DFT results

Crystal  Symmetry  System  Functional  Remark  Result  experimental value
orthorhombic TaMo$_2$N$_3$  #25  neutral N monovacancy (site 3 of 4), 24-atom cell, from the pure elements  PET-OMAD-S (machine-learned potential)  -  ΔE$_f$ 1.8 eV  -
SnGeSb4Te4Se4  -  sheet  DFT-PBEsol  -  IP 4.9 eV  -
monoclinic NaPSe$_2$  #12  neutral Se monovacancy (5-fold site), 32-atom cell  HSE06@PBE  -  calculated energy of the lowest unoccupied state relative to the highest occupied state 0.646 eV  -
KF  Fm-3m  (001) surface, 8.1 Å film  HSE06@PBE  -  calculated energy band gap 7.1 eV  bulk KF (Fm-3m): band gap = 10.8 eV
hexagonal BN  #187  2D sheet, 1 layer  GLLB-SC  doubtful  CBM effective mass 1.30 m_e  -
trigonal HfSnS$_2$Se$_2$  #156  F-on-S substitution (next to 3 Hf), 1 in 8  DFT-PBEsol  doubtful  net μ$_{spin}$ per cell 0.215 μ_B; largest on-site spin moment 0.058 μ_B  -
Ga2Al3As3Sb2  P1  neutral Al-on-Ga antisite (next to 3 As and 1 Sb), 30-atom cell, from the pure elements  PBE+D3  doubtful: it includes the strain energy of another functional's geometry  ΔE$_f$ -0.2 eV  -
cubic ordered Ba$_{0.5}$Sr$_{0.5}$Zr$_{0.5}$Ti$_{0.5}$O$_3$  #216  -  DFT (LDA)  -  static k value 141  -
Cu4Br3Cl  P-43m  -  DFT-PBEsol  -  longitudinal acoustic velocity (polycrystalline average) 3.697 km s⁻¹; v$_t$ (polycrystal) 1.489 km s⁻¹; Debye temperature Θ$_D$ from the average sound velocity 182.1 K  -
(0 0 1)-oriented cubic MnS$_2$ surface  #205  11.0 Å film  DFT (LDA)  -  electronic DOS in a window of about ±0.2 eV centered on the Fermi energy 0.796 states/eV per atom; spin polarisation near the Fermi level -74.37 %; largest on-site spin moment 3.069 μ_B  -
SnPtS4  P2/m  -  PBE+D3(BJ)  -  hole effective mass (harmonic mean over directions) 0.503 m_e; polycrystalline shear modulus in the Voigt-Reuss-Hill approximation 30.32 GPa; Young's modulus (Voigt–Reuss–Hill average) 74.38 GPa; Poisson's ratio from the Hill-averaged bulk and shear moduli 0.227  -
rhombohedral CoNiSi$_4$  #166  Ge-on-Si substitution (4-fold site), 1 in 16  DFT-PBEsol  -  lattice parameter a 3.783 Å; c lattice constant 18.55 Å; mean dopant-site bond length (CN = 4) 2.349 Å; lattice volume change on a per-atom basis 0.983 %  -